Simulation summary

Within DFT-r2SCAN, an O atom (bonded to 4 In; 2.96 Å from the defect) at an O vacancy holding one H (charge -1; as H on metal; the missing O was bonded to 3 In and 1 Ga; nearest metals Ga at 1.7 Å, In at 2.4 Å, In at 2.6 Å, In at 2.9 Å and In at 3.4 Å) in a-InGaZnO (In:Ga:Zn = 3:1:1) (remark: not checked against measurements; a learned potential made the glass; it may ionize in a larger cell; metals trap two of the electrons, and in HSE06 such forms are almost never as stable as charge +1; includes a lasting rearrangement of the glass; without the cell's charged background, about 0.2 eV higher per unit of positive charge; with the core hole its sign may differ) is found to have an initial-state chemical shift of the O 1s binding energy from its mean in the defect-free film of 0.06 eV and an O 1s binding energy shift without final-state effects, relative to the same atom in the absence of the defect of 0.09 eV.
Within DFT-r2SCAN, an O atom (bonded to 1 In and 2 Zn; 2.83 Å from the defect) at interstitial H (charge -1; as H on metal; nearest metals Zn at 1.6 Å, Zn at 1.7 Å, In at 2.3 Å, Ga at 3.3 Å and Zn at 3.5 Å) in low-density amorphous InGaZnO4 (5.53 g/cm³) (remark: not checked against measurements; a learned potential made the glass; usually not the lowest form at this charge; without the cell's charged background, about 0.2 eV higher per unit of positive charge; with the core hole its sign may differ) is found to have an initial-state chemical shift of the O 1s binding energy from its mean in the defect-free film of -0.76 eV and an O 1s binding energy shift without final-state effects, relative to the same atom in the absence of the defect of -0.05 eV.
An O atom (bonded to 2 Ga and 2 Zn; 2.38 Å from the defect) at an O vacancy (charge 0; the missing O was bonded to 2 In, 1 Ga and 1 Zn; nearest metals Ga at 1.7 Å, In at 2.0 Å, In at 2.2 Å, Zn at 2.2 Å and Zn at 3.1 Å) in a-InGaZnO (In:Ga:Zn = 2:1:1) was studied in DFT-r2SCAN (remark: not checked against measurements; a learned potential made the glass; it may ionize in a larger cell; with the core hole its sign may differ), where its initial-state chemical shift of the O 1s binding energy from its mean in the defect-free film equals 0.66 eV and its O 1s binding energy shift without final-state effects, relative to the same atom in the absence of the defect equals 0.27 eV.
An O atom (bonded to 2 In and 2 Zn; 3.13 Å from the defect) at an O vacancy holding one H (charge -1; as H on metal; the missing O was bonded to 1 Ga and 2 Zn; nearest metals Zn at 2.0 Å, Zn at 2.0 Å, Ga at 2.1 Å, In at 2.6 Å and Ga at 3.3 Å) in a-InGaZnO (In:Ga:Zn = 5:1:3) was studied in DFT-r2SCAN (remark: not checked against measurements; a learned potential made the glass; metals trap two of the electrons, and in HSE06 such forms are almost never as stable as charge +1; without the cell's charged background, about 0.2 eV higher per unit of positive charge; with the core hole its sign may differ), where its initial-state chemical shift of the O 1s binding energy from its mean in the defect-free film equals 0.26 eV and its O 1s binding energy shift without final-state effects, relative to the same atom in the absence of the defect equals -0.01 eV.
An O atom (bonded to 1 Ga and 3 Zn; 3.10 Å from the defect) at an O vacancy (charge +2; the missing O was bonded to 1 In and 2 Zn; nearest metals In at 2.3 Å, Zn at 2.6 Å, Zn at 2.9 Å, Zn at 2.9 Å and Zn at 3.1 Å) in a-InGaZnO (In:Ga:Zn = 1:3:6) was studied in DFT-r2SCAN (remark: not checked against measurements; a learned potential made the glass; without the cell's charged background, about 0.2 eV higher per unit of positive charge; with the core hole its sign may differ), where its initial-state chemical shift of the O 1s binding energy from its mean in the defect-free film equals 0.56 eV and its O 1s binding energy shift without final-state effects, relative to the same atom in the absence of the defect equals 0.06 eV.
An O atom (bonded to 4 In; 3.79 Å from the defect) at interstitial H (charge +1; as a hydroxyl; nearest metals Ga at 2.5 Å, Ga at 2.7 Å, In at 2.7 Å, In at 2.7 Å and Ga at 2.8 Å) in amorphous ternary oxide containing indium and gallium in a mole ratio of 1 to 1 was studied in DFT-r2SCAN (remark: not checked against measurements; a learned potential made the glass; without the cell's charged background, about 0.2 eV higher per unit of positive charge; with the core hole its sign may differ), where its initial-state chemical shift of the O 1s binding energy from its mean in the defect-free film equals 0.09 eV and its O 1s binding energy shift without final-state effects, relative to the same atom in the absence of the defect equals -0.06 eV.
An O atom (bonded to 1 In, 1 Ga and 1 Zn; 2.63 Å from the defect) at an O vacancy holding one H (charge -1; as H on metal; the missing O was bonded to 1 In, 1 Ga and 2 Zn; nearest metals Zn at 1.4 Å, Ga at 1.6 Å, Zn at 2.3 Å, In at 2.4 Å and Ga at 3.4 Å) in a-InGaZnO (In:Ga:Zn = 1:3:2) was studied in DFT-r2SCAN (remark: not checked against measurements; a learned potential made the glass; it may ionize in a larger cell; metals trap two of the electrons, and in HSE06 such forms are almost never as stable as charge +1; without the cell's charged background, about 0.2 eV higher per unit of positive charge; with the core hole its sign may differ), where its initial-state chemical shift of the O 1s binding energy from its mean in the defect-free film equals -0.15 eV and its O 1s binding energy shift without final-state effects, relative to the same atom in the absence of the defect equals 0.29 eV.
Within DFT-r2SCAN, an O atom (bonded to 4 In; 3.72 Å from the defect) at interstitial H (charge -1; as H on metal; nearest metals In at 1.9 Å, In at 2.0 Å, Ga at 2.8 Å, Ga at 3.0 Å and In at 3.1 Å) in amorphous In-Ga-Zn oxide (In:Ga:Zn = 10:1:1) (remark: not checked against measurements; a learned potential made the glass; usually not the lowest form at this charge; without the cell's charged background, about 0.2 eV higher per unit of positive charge; with the core hole its sign may differ) is found to have an initial-state chemical shift of the O 1s binding energy from its mean in the defect-free film of -0.40 eV and an O 1s binding energy shift without final-state effects, relative to the same atom in the absence of the defect of -0.19 eV.